{"formula": "PtTe", "sg": "R-3m, No. 166", "xc": "rVV10", "lowest zone-centre optic mode frequency (negative when imaginary) [cm⁻¹]": 79.99}